Crystal, Space group, Case, Method, Result
monoclinic Hg5Se2Te3, C2, -3% biaxial strain in the (001) plane, PBE, unit cell dimension a 14.09 Å; b lattice parameter 6.318 Å; lattice constant c 10.15 Å; mass per unit volume 7.656 g cm⁻³; average distance from each atom to its closest neighbor 2.747 Å; minimum distance from Hg to its nearest neighbors 2.700 Å
rhombohedral Cd2SnGeO6, R3, at 16 GPa, PBE, unit cell dimension a 5.362 Å; lattice constant c 13.03 Å; mass per unit volume 7.865 g cm⁻³; average distance from each atom to its closest neighbor 1.958 Å; minimum distance from Sn to its nearest neighbors 2.036 Å; d_max from Sn to its first coordination shell 2.037 Å
triclinic Ge6STe5, P1, -, PBEsol, unit cell dimension a 4.193 Å; b lattice parameter 7.136 Å; lattice constant c 10.81 Å; mass per unit volume 6.102 g cm⁻³; average distance from each atom to its closest neighbor 2.709 Å; minimum distance from Ge to its nearest neighbors 2.503 Å
CoPtNi2Si4, P21/m, -1.6% biaxial strain in the (001) plane, PBE, unit cell dimension a 5.158 Å; b lattice parameter 3.327 Å; lattice constant c 11.83 Å; mass per unit volume 7.914 g cm⁻³; average distance from each atom to its closest neighbor 2.306 Å; minimum distance from Co to its nearest neighbors 2.292 Å